Simulation summary

At the DFT (r2SCAN) level, the (001) surface of In$_5$Ir$_2$ (C2/c) (7.6 Å film) shows a ⟨d$_{NN}$⟩ of 2.732 Å, a slab thickness between the outermost nuclei of 6.599 Å and a smallest interatomic separation of 2.707 Å.

According to DFT (r2SCAN), the (100) surface of IrTaSr (P4/nmm) (11.3 Å film) has a ⟨d$_{NN}$⟩ of 2.805 Å, a slab thickness between the outermost nuclei of 9.450 Å and a smallest interatomic separation of 2.436 Å.

According to DFT-PBEsol, the (101) surface of RhCo2 (P4/nmm) (10.0 Å film) has a ⟨d$_{NN}$⟩ of 2.431 Å, a slab thickness between the outermost nuclei of 9.247 Å and a smallest interatomic separation of 2.339 Å.

According to DFT (r2SCAN), the (110) surface of InZnBa$_2$ (Fm$\bar{3}$m) (8.7 Å film) has a ⟨d$_{NN}$⟩ of 3.504 Å, a slab thickness between the outermost nuclei of 5.864 Å and a smallest interatomic separation of 3.356 Å.

At the DFT (r2SCAN) level, the (10-10) surface of HfIrGe (P63mc) (11.0 Å film) shows a ⟨d$_{NN}$⟩ of 2.565 Å, a slab thickness between the outermost nuclei of 9.776 Å and a smallest interatomic separation of 2.408 Å.

According to DFT (r2SCAN), the (010) surface of Hf3RhCo2 (Cmmm) (13.4 Å film) has a ⟨d$_{NN}$⟩ of 2.648 Å, a slab thickness between the outermost nuclei of 11.36 Å and a smallest interatomic separation of 2.525 Å.

At the DFT-PBEsol level, the (010) surface of V$_2$BaO$_6$ (C2/m) (7.5 Å film) shows a ⟨d$_{NN}$⟩ of 1.785 Å, a slab thickness between the outermost nuclei of 6.077 Å and a smallest interatomic separation of 1.631 Å.

According to DFT (r2SCAN), the (11$\bar{2}$0) surface of In$_2$Sc$_2$S (R$\bar{3}$m) (7.0 Å film) has a ⟨d$_{NN}$⟩ of 2.625 Å, a slab thickness between the outermost nuclei of 5.763 Å and a smallest interatomic separation of 2.472 Å.

According to DFT (r2SCAN), the (010) surface of Mo$_2$W$_3$ (Fmmm) (8.9 Å film) has a ⟨d$_{NN}$⟩ of 2.677 Å, a slab thickness between the outermost nuclei of 6.585 Å and a smallest interatomic separation of 2.675 Å.

According to DFT (r2SCAN), the (110) surface of YLa$_2$Mg$_5$ (I4/mmm) (10.3 Å film) has a ⟨d$_{NN}$⟩ of 3.183 Å, a slab thickness between the outermost nuclei of 8.480 Å and a smallest interatomic separation of 3.107 Å.

At the DFT (r2SCAN) level, the (110) surface of CdZr (P4/nmm) (4.3 Å film) shows a ⟨d$_{NN}$⟩ of 3.019 Å, a slab thickness between the outermost nuclei of 2.224 Å and a smallest interatomic separation of 2.965 Å.

According to DFT (r2SCAN), the (110) surface of MgY2Sc (P4mm) (12.4 Å film) has a ⟨d$_{NN}$⟩ of 3.159 Å, a slab thickness between the outermost nuclei of 10.35 Å and a smallest interatomic separation of 2.988 Å.

At the DFT-PBEsol level, the (010) surface of SnPb$_4$STe$_4$ (Cm) (4.6 Å film) shows a ⟨d$_{NN}$⟩ of 2.896 Å, a slab thickness between the outermost nuclei of 2.579 Å and a smallest interatomic separation of 2.589 Å.

At the DFT (r2SCAN) level, the (10$\bar{1}$0) surface of AuZr$_3$Hf$_3$Sb$_2$ (P$\bar{6}$2m) (6.7 Å film) shows a ⟨d$_{NN}$⟩ of 2.863 Å, a slab thickness between the outermost nuclei of 4.822 Å and a smallest interatomic separation of 2.687 Å.

At the DFT (r2SCAN) level, the (100) surface of PdSrP (I4$_1$md) (6.3 Å film) shows a ⟨d$_{NN}$⟩ of 2.583 Å, a slab thickness between the outermost nuclei of 4.716 Å and a smallest interatomic separation of 2.332 Å.

At the rVV10 level, a sheet of MnSbTe (P3m1) (1 layer) shows a ⟨d$_{NN}$⟩ of 2.704 Å, a thickness between the outermost atoms of 3.575 Å and a lattice parameter a of 3.549 Å.

According to hybrid DFT (HSE06), the (010) surface of GaZnAgSe$_3$ (Cm) (8.0 Å film) has a ⟨d$_{NN}$⟩ of 2.419 Å, a slab thickness between the outermost nuclei of 6.802 Å and a smallest interatomic separation of 2.329 Å.

According to DFT (r2SCAN), the (110) surface of GaInAuCa (C2/m) (8.2 Å film) has a ⟨d$_{NN}$⟩ of 2.738 Å, a slab thickness between the outermost nuclei of 7.355 Å and a smallest interatomic separation of 2.598 Å.

According to DFT (r2SCAN), the (11$\bar{2}$0) surface of Ti$_2$NAs (R3m) (6.3 Å film) has a ⟨d$_{NN}$⟩ of 2.109 Å, a slab thickness between the outermost nuclei of 5.723 Å and a smallest interatomic separation of 1.939 Å.

According to DFT (r2SCAN), the (101) surface of CuPd$_5$Mg$_4$ (P4/mmm) (12.3 Å film) has a ⟨d$_{NN}$⟩ of 2.638 Å, a slab thickness between the outermost nuclei of 11.67 Å and a smallest interatomic separation of 2.554 Å.

According to DFT-PBEsol, a film with its surfaces parallel to the (110) planes of AgAuYMg (about 7 Å thick, with Cu for the outermost Ag) has a ⟨d$_{NN}$⟩ of 2.804 Å, a thickness between the outermost atoms of 4.898 Å and a substituent–host NN distance in the slab of 2.701 Å.

According to DFT-PBEsol, a film with its surfaces parallel to the (110) planes of MnSc$_2$Mg$_2$S$_6$ (about 10 Å thick (on the ordered crystal's own axes), with Se for the outermost S) has a ⟨d$_{NN}$⟩ of 2.460 Å, a thickness between the outermost atoms of 10.31 Å and a substituent–host NN distance in the slab of 2.543 Å.

According to hybrid DFT (HSE06), the (010) surface of CuLaCaTe$_3$ (P2$_1$/m) (8.6 Å film) has a ⟨d$_{NN}$⟩ of 2.813 Å, a slab thickness between the outermost nuclei of 8.113 Å and a smallest interatomic separation of 2.524 Å.

According to DFT (r2SCAN), the (100) surface of GaIn$_5$Y$_6$ (Cmmm) (7.8 Å film) has a ⟨d$_{NN}$⟩ of 3.164 Å, a slab thickness between the outermost nuclei of 5.951 Å and a smallest interatomic separation of 3.102 Å.